DFT results

When atomic Cl adsorbed on α-cristobalite SiO2(101) with 4.9 F per nm² (coverage of 0.61 nm⁻²) is calculated with r2SCAN+rVV10, the shortest nonbonded distance from adsorbate Cl to surface O is 2.79 Å.
We ran r2SCAN+rVV10 on one NH3 molecule in hydrogenated amorphous SiC with 42 atomic percent hydrogen (simulated as Si₄₀C₄₄H₆₀) (at the critical doorway of a single cell, a ring made of 9 Si and 9 C, centred 1.63 Å from the nearest atom in the unperturbed glass structure, closest approach (H–H) of 1.81 Å) (remark: not checked against measurements; the glass is a bond-switching model) and found that its barrier to permeation (highest point of the easiest path through the glass, relative to the free gas) is 1.23 eV, its barrier to diffusion (highest point of the easiest path through the glass, relative to the lowest site) is 1.74 eV and its zero-point correction to the barrier to permeation is 0.15 eV.
We ran unimolecular rate theory on r2SCAN-D4//PBE0-D3(BJ) on gaseous cyclo[C(CCH)CHCHCHCHCH] (10 Pa in 100 Pa of N2) (remark: the same calculation in ωB97M-V missed its lab check on main-group rates; faster routes may be missing) and found that its log10 of an upper bound on the total one-step unimolecular decomposition rate in s⁻¹ (100 °C) is -45.5, its log10 of an upper bound on the total one-step unimolecular decomposition rate in s⁻¹ (200 °C) is -32.2, its log10 of an upper bound on the total one-step unimolecular decomposition rate in s⁻¹ (300 °C) is -23.5 and its log10 of an upper bound on the total one-step unimolecular decomposition rate in s⁻¹ (400 °C) is -17.4.
When the gas-phase dissociative ionization e⁻ + nPrSH → nPr⁺ (rearranged) + SH + 2 e⁻ (parent molecule: 1-propanethiol) is calculated with PBE0-D3(BJ)//ωB97X-D3(BJ) (remark: not checked against measurements), the thermochemical threshold energy at 0 K is 10.28 eV.
When the gas-phase dissociation TMDSO⁺ → (CH3)2SiHOSi(CH3)2⁺ + H (parent molecule: 1,1,3,3-tetramethyldisiloxane) is calculated with ωB97M-V//ωB97X-D3(BJ) (remark: not checked against measurements), the dissociation energy at 0 K is 0.36 eV.
We ran transition-state theory on r2SCAN+rVV10 on the reaction O-H* + HfCl4 → O-HfCl3* + HCl (first ligand exchange) on hydroxylated monoclinic ZrO2(-111), with 2.3 terminal OH, 2.3 bridging OH and 2.3 H2O per nm² (simulation cell of area 1.33 nm²) (remark: this method missed its lab check on barriers; a higher saddle may lie on the way; a lower path may exist; other bonds change too) and found that its log10 of the rate constant of crossing the barrier in s⁻¹ (from the adsorbed state, 100 °C) is -6.9, its log10 of the rate constant of crossing the barrier in s⁻¹ (from the adsorbed state, 200 °C) is -2.7, its log10 of the rate constant of crossing the barrier in s⁻¹ (from the adsorbed state, 300 °C) is 0.0 and its log10 of the rate constant of crossing the barrier in s⁻¹ (from the adsorbed state, 400 °C) is 2.0.
When the gas-phase reaction GaH2Et → GaH3 + C2H4 is calculated with CCSD(T)//PBE0-D3(BJ) (remark: the same calculation in ωB97M-V missed its lab check), the activation enthalpy at 298 K (one step) is 134.9 kJ/mol.
When the reaction MoCl5 → MoCl4* + Cl* at a full inhibitor layer of bis(dimethylamino)dimethylsilane (bound by SiMe2(NMe2)2 → SiC4H12N* + C2H6N*; 1.3 per nm²), less one molecule per cell, on bare W(110) (1.48 nm² cell, gas at 10 Pa) is calculated with transition-state theory on optB88-vdW//r2SCAN+rVV10 (remark: not checked against measurements; with estimated vibrations), the log10 of the rate constant of the reaction from the adsorbed state in s⁻¹ (400 °C) is 9.8.
We ran rev-vdW-DF2 on SiH3CH3 adsorbed on Si-terminated tetragonal WSi2(112) (remark: this method missed its lab check on binding energies) and found that its harmonic free energy of adsorption at 10 Pa (200 °C) is 0.72 eV, its harmonic free energy of adsorption at 10 Pa (300 °C) is 0.92 eV and its harmonic free energy of adsorption at 10 Pa (400 °C) is 1.12 eV.
When the polar dissociation of an isolated CClI molecule to CCl⁺ and I⁻ by electron impact is calculated with CCSD(T)//ωB97X-D3(BJ) (remark: not checked against measurements), the thermochemical threshold energy at 0 K is 7.75 eV.
When Nb_2 on 2D hexagonal BN (monolayer) (most stable configuration found, no reaction with the surface) is calculated with DFT-PBEsol (remark: the same calculation in r2SCAN+rVV10 missed its lab check; the program warned about an electronic state), the binding energy per atom against free atoms (positive if bound) is 3.39 eV.
When the gas-phase dissociation ZrO(OH)2 → Zr(OH)2 + O is calculated with B2GP-PLYP-D3(BJ)//ωB97X-D3(BJ) (remark: not checked against measurements; a ground state's spin is unsure), the bond dissociation energy at 0 K is 7.59 eV.